Compound & Case & Functional & Remark & Result \\
\hline
F on O's site in amorphous In-Ga-Zn oxide (In:Ga:Zn = 1:3:2) & at an O site originally bonded to Ga at 1.89 Å, Zn at 1.99 Å, Zn at 1.99 Å, Zn at 2.00 Å & hybrid DFT (HSE06) & a learned potential made the glass; not checked against measurements; one site in one model & reaction energy E$_{r}$ for occupying the vacant O site from ½F$_{2}$ (charge state going from 0 to +1, electron chemical potential at the CBM, negative if downhill) -4.41 eV; reaction energy E$_{r}$ for occupying the vacant O site from ½F$_{2}$ (charge state going from +2 to +1, electron chemical potential at the CBM, negative if downhill) -3.96 eV \\
C atom occupying a grain-boundary interstice in hcp Ru, asymmetric 22° boundary, (10 -9 -1 7)/(5 -11 6 7) & site ranked 85 of 101 from the most stable by a learned potential, 0.84 solute atoms per nm² & DFT (r2SCAN) & - & nearest-neighbor C-Ru distance (shortest) 1.95 Å; Bader charge q$_{B}$ of the C impurity -0.89 e; carbon solute atomic volume from Voronoi tessellation 8.1 Å³ \\